DFT results

antipolar orthorhombic HfO$_2$ (space group Pbca) in which yttrium and silicon substitute for 12.5% and 6.25% of the cations, respectively, and 3.12% of the oxygen sites are left empty to compensate, zero pressure, one Hf$_{26}$Y$_4$Si$_2$O$_{62}$ SQS
functional: r2SCAN+rVV10
effective coordination number of O: 3.1
mean bond length of O: 2.082 Å

clean molybdenum (110) versus OH-terminated amorphous SiO$_2$ (4.1 OH/nm²), initial uptake of tricarbonyl(cycloheptatriene)molybdenum after the inhibitor (dimethylamino)trimethylsilane (100 Pa; a layer with a one-molecule gap in each cell wherever it stays), at 10 Pa precursor
functional: transition-state theory on r2SCAN+rVV10 (no better than guessing on published processes)
remark: this method missed its lab check on sticking probabilities; first steps on ideal surfaces, not a film's selectivity; one patch of a glass that a learned potential made; the limits are for a further step that takes 1 s or no time; the slab has a lower form; this approach missed its lab check on selectivity; uptake on Mo(110) may be too high; uptake on SiO2 is rough
lower limit of log10 of the uptake rate on Mo(110) over that on SiO2 (150 °C): 13.4
lower limit of log10 of the uptake rate on Mo(110) over that on SiO2 (250 °C): 11.9
upper limit of log10 of the uptake rate on Mo(110) over that on SiO2 (150 °C): 16.3
upper limit of log10 of the uptake rate on Mo(110) over that on SiO2 (250 °C): 16.6

(0001) surface of In$_{0.25}$Ga$_{0.75}$N, hydrogen-terminated away from the reaction site, reaction NH3(g) + CH3* → NH2* + CH4(g) (exchange with a surface group; the molecule's H atom bonds to the surface group's C atom, and the rest of the molecule stays on the surface) at a surface Ga atom, fractional H surface coverage 0.75, Ga-H at a neighbouring site, slab supercell with 1.11 nm² surface area per side
functional: ωB97M-V//r2SCAN+rVV10
remark: not checked against measurements; one random arrangement of the alloy
activation barrier (from the adsorbed state): 1.66 eV
transition-state energy (relative to the separated reactants): -0.14 eV
reverse barrier (from the adsorbed products): 0.58 eV

TiN [Fm$\bar{3}$m], under uniaxial tension along [210], all other stress components relaxed
functional: r²SCAN
true tensile stress (at 1% tensile strain): 4.99 GPa
true tensile stress (at 2.5% tensile strain): 11.7 GPa
true tensile stress (at 5% tensile strain): 21.0 GPa
true tensile stress (at 7.5% tensile strain): 28.2 GPa
true tensile stress (at 10% tensile strain): 33.3 GPa